trigonal ZrNb3Al2C2 [No. 156], point defect B_C (next to 3 Nb and 3 Zr), 1 of 8 replaced by HSE06 (remark: doubtful) → substitution energy 0.79 eV
rhombohedral MgCd5ZnTe7 [No. 160], point defect Cl_Te (site 5 of 7), 1 of 21 replaced by vdW-DF-C09 (remark: doubtful: it includes the strain energy of another functional's geometry) → substitution energy -0.11 eV